First-principles data

r²SCAN predicts that Zr2Hf4SeS (Amm2) has a mean nearest-neighbour (NN) distance of selenium for a coordination number of 9 of 2.808 Å.